Calculations on the initial uptake of tetrakis(dimethylamido)hafnium after the inhibitor (dimethylamino)trimethylsilane (100 Pa; a full layer wherever it stays) on bare W(110) versus bare amorphous Al2O3 (precursor pressure of 10 Pa) with transition-state theory on rev-vdW-DF2//r2SCAN+rVV10 (no better than guessing on published processes) (remark: this method missed its lab check on sticking probabilities; first steps on ideal surfaces, not a film's selectivity; one patch of a glass that a learned potential made; the limits are for a further step that takes 1 s or no time; this approach missed its lab check on selectivity; uptake on W(110) may be too high; uptake on bare Al2O3 may be too high) yield a lower limit of log10 of the uptake rate on W(110) over that on bare Al2O3 (150 °C) of -2.4, a lower limit of log10 of the uptake rate on W(110) over that on bare Al2O3 (250 °C) of -2.4, a lower limit of log10 of the uptake rate on W(110) over that on bare Al2O3 (350 °C) of -2.4, a upper limit of log10 of the uptake rate on W(110) over that on bare Al2O3 (150 °C) of 0.1, a upper limit of log10 of the uptake rate on W(110) over that on bare Al2O3 (250 °C) of 2.2 and a upper limit of log10 of the uptake rate on W(110) over that on bare Al2O3 (350 °C) of 3.6.